| compound | symmetry | system | theory | remark | Debye temperature from elastic constants [K] |
|---|---|---|---|---|---|
| Ni$_2$NbTa$_3$ | Amm2, #38 | - | MACE-MPA-0 (machine-learned potential) | - | 209.9 |
| Zn$_2$Pb$_3$Se$_2$Te$_3$ | Cm, #8 | - | DFT-PBEsol | - | 136.7 |
| Zn$_2$MgSe$_3$ | I$\bar{4}$m2, #119 | - | DFT-PBEsol | - | 257.4 |
| In$_2$BAl$_2$Sb$_5$ | Imm2, #44 | - | PET-OMat-S (machine-learned potential) | - | 244.4 |
| Ga$_4$P$_2$AsSb | Pmm2, #25 | - | GFN1-xTB (tight binding) | - | 300.3 |
| GaAl$_2$Zr | I4/mmm, #139 | - | HSEsol | - | 536.0 |
| SnNbTa | I4mm, #107 | - | DFT-PBEsol | - | 344.7 |
| IrCsSe$_2$ | P6$_3$/mmc, #194 | - | hybrid DFT (HSE06) | - | 238.1 |
| TaCaN$_2$ | R$\bar{3}$m, #166 | - | hybrid DFT (HSE06) | - | 623.5 |
| AlB$_3$P$_3$As | Pm, #6 | - | SevenNet-l3i5 (machine-learned potential) | - | 636.1 |
| K2AuP | Cmcm | - | DFT-PBEsol | - | 174.3 |
| LaCu2Ga | R-3m | - | hybrid DFT (HSE06) | - | 254.6 |
| LiAg3Ge2O6 | P21 | - | DFT-PBEsol | - | 258.9 |
| KCsS | P4$_2$/mmc, #131 | - | DFT-PBEsol | - | 137.1 |
| Au$_2$Ba$_4$AsP | P2/m, #10 | - | DFT-PBEsol | - | 153.9 |
| Pb$_2$Zr | Cmcm, #63 | - | DFT-PBEsol | - | 201.5 |
| KRhS2 | P-3m1 | - | DFT-PBEsol | - | 361.4 |
| Al2SbAs | P-4m2 | 1 + 1 superlattice | PET-OMat-S (machine-learned potential) | - | 320.9 |
| GaNbF$_6$ | P312, #149 | - | DFT-PBEsol | doubtful | 116.6 |
| PbLaO2Br | I4mm | - | DFT-PBEsol | - | 210.2 |
| NiV | P4/mmm, #123 | - | DFT-PBEsol | - | 498.4 |
| SnMoTa$_3$P$_3$ | Amm2, #38 | - | DFT-PBEsol | - | 370.1 |
| BiMoAs | C2/m, #12 | - | DFT-PBEsol | - | 188.5 |
| In$_4$Sb$_3$P | Cm, #8 | - | PET-MAD-S 1.6 (machine-learned potential) | - | 204.8 |
| InLuO$_3$ | Imma, #74 | - | DFT-PBEsol | - | 330.0 |
| LiY$_4$LaS$_8$ | I$\bar{4}$, #82 | - | DFT-PBEsol | - | 369.8 |
| CdZnCsBO$_3$Cl$_2$ | R3, #146 | - | MACE-MPA-0+D3(BJ) (machine-learned potential) | - | 214.9 |
| ScIn$_2$YO$_6$ | P1, #1 | - | DFT-PBEsol | - | 449.1 |
| InCd$_2$AgS$_4$ | I$\bar{4}$2m, #121 | - | DFT-PBEsol | - | 214.8 |
| ZnCuNiZr | F$\bar{4}$3m, #216 | - | DFT-PBEsol | - | 282.1 |
| WMoSc$_2$Mg$_2$O$_8$ | C2/m, #12 | - | SevenNet-0 (machine-learned potential) | not the ground state; doubtful: it relaxed to a cell whose proportions differ from the given one's by over 8% | 377.2 |
| Ga2AlB2N5 | Cm | - | MACE-MPA-0 (machine-learned potential) | - | 799.0 |